Calculated properties

| Formula | System | Method | Remark | Length of the new C-Ga bond in the product [Å] | Al-Ga distance in the product between the atoms that were meant to bond [Å] |
|---|---|---|---|---|---|
| otherwise adsorbate-free GaSb(110) surface | reaction Al(CH3)2* → AlCH3* + CH3* (decomposition of an adsorbed fragment; the group's CH3 moves to a surface Ga atom that is bonded to its site, and its Al atom bonds to a surface Ga atom that is bonded to its site) at two bonded surface atoms (Ga-CH3 and Sb-Al(CH3)2), in-plane supercell area 1.58 nm² | r²SCAN+rVV10 | the surface rearranged as it relaxed | 1.99 | 2.92 |